DFT results

Li4Ta3NbO12 (R3) was studied in r²SCAN, where its average Bader volume of Li equals 3.1 Å3, its average Bader volume of Ta equals 9.1 Å3, its average Bader volume of Nb equals 9.0 Å3 and its average Bader volume of O equals 13.5 Å3.

Within r2SCAN+rVV10, C12H32Cl2CuN4O8 (P-1, triclinic) is found to have an average Bader volume of N of 10.0 Å3, an average Bader volume of H of 5.8 Å3, an average Bader volume of Cu of 12.3 Å3, an average Bader volume of C of 8.3 Å3, an average Bader volume of O of 16.6 Å3 and an average Bader volume of Cl of 5.4 Å3.

Sc2ZrPtO (P4/mmm) was studied in r²SCAN, where its average Bader volume of Sc equals 10.8 Å3, its average Bader volume of Zr equals 14.8 Å3, its average Bader volume of Pt equals 34.4 Å3 and its average Bader volume of O equals 10.6 Å3.

Within r2SCAN+rVV10, CuTlSe (P4/nmm, tetragonal) is found to have an average Bader volume of Tl of 29.2 Å3, an average Bader volume of Cu of 13.1 Å3 and an average Bader volume of Se of 24.7 Å3.

Within r²SCAN, Ni5Si3 (P63/mcm) is found to have an average Bader volume of Ni of 11.3 Å3 and an average Bader volume of Si of 10.8 Å3.

Within r²SCAN, Ta3TiCa4N8 (R-3m, rhombohedral) is found to have an average Bader volume of Ca of 11.1 Å3, an average Bader volume of Ti of 8.2 Å3, an average Bader volume of Ta of 10.6 Å3 and an average Bader volume of N of 13.3 Å3.

Within r²SCAN, Ir5Ru4Ni (P4/mmm, tetragonal) is found to have an average Bader volume of Ni of 9.9 Å3, an average Bader volume of Ru of 12.7 Å3 and an average Bader volume of Ir of 15.0 Å3.

Zn3Pd4Sr2Ge (P-4m2, tetragonal) was studied in r²SCAN, where its average Bader volume of Sr equals 18.5 Å3, its average Bader volume of Pd equals 23.2 Å3, its average Bader volume of Zn equals 16.0 Å3 and its average Bader volume of Ge equals 19.3 Å3.